DFT results

With DFT (r2SCAN), we obtain for Zr4Ir2Co (R-3m) (+1% biaxial strain in the (0001) plane) a magnetic moment of 0.18 μB/atom.
With HSE06+D3, we obtain for ordered Hf0.5Zr0.5Se1.75Te0.25 (Pm) (under uniaxial strain of +1.5% in the [100] direction) a calculated band gap of 0.46 eV.